Computed values

the reaction CH3OH* → CH3O* + H* on Ir(211) precovered with 12.8 F per nm², 1.09 nm² cell by harmonic transition-state theory on optB88-vdW//rev-vdW-DF2 (remark: the same calculation in rev-vdW-DF2 missed its lab check on clean surfaces' barriers; the layer rearranges into a higher form than its reference, and a lower one may exist; the barrier may be far too high, as the path may not begin at the reactant's lowest pose) => log10 of the backward rate constant in s⁻¹ (300 °C, per site at unit coverages) 7.7